First-principles data

a-InGaZnO₄ obtained at a quenching rate of 3 K ps⁻¹, In atom (bonded to 5 O at 2.07 to 2.35 Å), defect-free, melt-quenched sample 5 by LAK on r²SCAN geometries (remark: such values missed their lab check, which had only other elements; a learned potential made the glass) => ¹¹⁵In C_Q 183 MHz
a-In–Ga–Zn–O with cation ratio In:Ga:Zn = 3:1:2, In atom (bonded to 5 O at 2.09 to 2.23 Å), defect-free, melt-quenched sample 1 by LAK on r²SCAN geometries (remark: such values missed their lab check, which had only other elements; a learned potential made the glass) => ¹¹⁵In C_Q 269 MHz
amorphous In-Ga mixed oxide with a molar In-to-Ga ratio of 3:1, In atom (bonded to 4 O; to 5 O without the defect; 3.24 Å from the defect) at interstitial H (charge +1; as a hydroxyl; nearest metals In at 2.4 Å, Ga at 2.7 Å, In at 2.7 Å, In at 2.8 Å and In at 2.9 Å) by HSE06 on r²SCAN geometries (remark: such values missed their lab check, which had only other elements; a learned potential made the glass; the sign means little, as η is near 1) => ¹¹⁵In C_Q -263 MHz
amorphous In-Ga-Zn oxide (In:Ga:Zn = 4:1:1), In atom (bonded to 5 O and 1 H; to 6 O without the defect; 2.01 Å from the defect) at interstitial H (charge -1; as H on metal; nearest metals In at 1.8 Å, In at 2.0 Å, In at 2.9 Å, In at 3.0 Å and Ga at 3.0 Å) by r²SCAN (remark: such values missed their lab check, which had only other elements; a learned potential made the glass; usually not the lowest form at this charge; the sign means little, as η is near 1) => ¹¹⁵In C_Q -160 MHz, quadrupole asymmetry parameter η 0.91
a-In–Ga–Zn–O with cation ratio In:Ga:Zn = 4:2:3, In atom (with a share of the trapped electrons; neighbours O at 2.18, 2.21 and 2.21 Å; nearest metal Zn at 2.65 Å; 3.98 Å from the defect) at an O vacancy holding one H (charge -1; as H on metal; the missing O was bonded to 2 In and 2 Zn; nearest metals Zn at 1.8 Å, Zn at 1.9 Å, In at 2.1 Å, In at 2.5 Å and Zn at 3.6 Å) by r²SCAN (remark: such values missed their lab check, which had only other elements; a learned potential made the glass; it may ionize in a larger cell; metals trap two of the electrons, and in HSE06 such forms are almost never as stable as charge +1; the sign means little, as η is near 1) => ¹¹⁵In C_Q 303 MHz, quadrupole asymmetry parameter η 0.86
amorphous In-Ga-Zn oxide (In:Ga:Zn = 2:1:2), In atom (bonded to 5 O at 2.08 to 2.15 Å), defect-free, quenched sample 1 by r²SCAN with semicore states (remark: such values missed their lab check, which had only other elements; a learned potential made the glass) => ¹¹⁵In C_Q 296 MHz
am-In₂O₃, In atom (bonded to 5 O at 2.06 to 2.31 Å), defect-free, melt-quenched sample 4 by LAK on r²SCAN geometries (remark: such values missed their lab check, which had only other elements; a learned potential made the glass) => ¹¹⁵In C_Q -173 MHz
amorphous In-Ga mixed oxide with a molar In-to-Ga ratio of 1:1, In atom (with a share of the trapped electrons; neighbours O at 2.20, 2.21, 2.24, 2.40 and 2.54 Å; nearest metal Ga at 2.70 Å; 1.65 Å from the defect) at an O vacancy (charge 0; the missing O was bonded to 1 In and 2 Ga; nearest metals Ga at 1.6 Å, In at 1.6 Å, Ga at 2.7 Å, Ga at 3.0 Å and In at 3.2 Å) by LAK on r²SCAN geometries (remark: such values missed their lab check, which had only other elements; a learned potential made the glass) => ¹¹⁵In C_Q 291 MHz, quadrupole asymmetry parameter η 0.60